Simulation summary

Compound & Space group & Functional & Remark & Result \\
\hline
AuPd & R-3m & PBEsol & doubtful: the k-mesh, or the interpolation on it, may be too coarse & density of states within about 0.4 eV of the Fermi level 0.896 states/eV per atom \\
ZrTi$_{5}$WN$_{7}$ & R3m & SevenNet-l3i5 (machine-learned potential) & - & bulk modulus 268 GPa \\